Computed values

Task: estimate the MACE-MPA-0 (machine-learned potential) result for monoclinic Pt$_{4}$TiSi$_{3}$ in Pm (under biaxial strain of -1.6% in the (010) plane).
Answer: mean atomic volume 15.7 Å^3/atom

Q: What does PBEsol give for monoclinic Sn$_{2}$GeSiO$_{8}$ in C2 (under biaxial strain of -0.5% in the (001) plane)?
A: The mean atomic volume is 15.7 Å^3/atom.

Q: What does rev-vdW-DF2 give for monoclinic W$_{2}$MoReS$_{8}$ in Pm?
A: The mean atomic volume is 18.4 Å^3/atom.

Task: estimate the MACE-MPA-0 (machine-learned potential) result for rhombohedral Fe$_{2}$PtNi$_{2}$ in R-3m.
Answer: mean atomic volume 12.7 Å^3/atom